{"compound": "tetragonal HfMo₂Nb₂N₅", "space_group": "I4mm, tetragonal", "method": "SevenNet-l3i5 (machine-learned potential)", "volume per atom [Å³/atom]": 10.9}